BiBaLi (space group P-62m, No. 189), ε = +2% along [0001], all other strain components zero
functional: SevenNet-0 (machine-learned potential)
elastic strain energy: 2.521 meV per atom
uniaxial stress (tension positive): 1.135 GPa

Mg6ZnO7 (space group R-3m), +2.4% biaxial strain in the (0001) plane
functional: rigid-ion Morse (force field)
atomic volume: 10 A^3/atom

MgHgSe2 (space group Pm), +1% biaxial strain in the (001) plane, other dimensions held
functional: LDA
theoretical minimum direct band gap: 0.457 eV

NiPt2CoSi2 (space group R-3m, No. 166)
functional: PBE
net magnetic moment μ: 0.3 μB per atom

GeSi3O8 (space group C2), +1.2% uniaxial strain along [010]
functional: PBEsol
elastic strain energy: 0.086 meV per atom
uniaxial stress (tension positive): 0.550 GPa

Ge2SSe (space group R-3m)
functional: PET-OMAD-S (machine-learned potential)
remark: without LO-TO splitting
maximum zone-center phonon frequency (no LO-TO splitting): 187 1/cm

cubic double perovskite RuYBa2O6
functional: PBE
remark: doubtful: so small a gap may close between the k-points
theoretical energy band gap: 0.0 eV

ZrSi5N8 (space group I-4, No. 82)
functional: GFN1-xTB (tight binding)
atomic volume: 11 A^3/atom

MnCl2 (space group P-3m1, No. 164), keeping the TiCl2 lattice
functional: r2SCAN+rVV10
theoretical energy band gap: 2.0 eV

MnCsCl3 (space group R-3m, No. 166), +1.5% [1-100] uniaxial strain
functional: PBE
remark: not the ground state
net magnetic moment μ: 1.0 μB per atom

ordered In1.5Ga0.5O3 (space group R3, No. 146), -0.8% equibiaxial strain in (0001)
functional: PBEsol
remark: doubtful
orientationally averaged effective hole mass (harmonic average): 1.573 m0

NiCo2Nb (space group P4/mmm, No. 123)
functional: r2SCAN+rVV10
net magnetic moment μ: 0.2 μB per atom